First-principles data

Boltzmann equation in PET-MAD, on a structure that the potential relaxed and DFT didn't predicts that LaZnGaAs2O in P-4m2 (temperature: 300) has a relative coherence contribution to the lattice thermal conductivity at 300 K (BTE, machine-learned potential) of 7.46 %, a 4ph share of the total scattering rate of heat-carrying phonons at 300 K (phonon BTE with an ML potential) of 8.6 %, a Λ at κ_cum/κ_L = 0.5 (MLP-based phonon BTE, 300 K) of 6.8 nm, a 300 K lattice thermal conductivity (LTC) along a from the Peierls–Boltzmann equation using a machine-learned potential of 3.44 W/(m·K), a lattice thermal conductivity κ_b at 300 K from BTE calculations with an ML potential of 3.44 W/(m·K) and a c-axis phonon thermal conductivity κ_ph at T = 300 K (Boltzmann transport equation, MLFF) of 0.56 W/(m·K).